Within hybrid DFT (HSE06), Zn2AlGaP2O2 in Pc (remark: doubtful: it includes the strain energy of another functional's geometry) is found to have a ΔE<sub>mix</sub> vs. Pca21 ZnGaPO and Pca21 ZnAlPO of 0.406 meV atom⁻¹.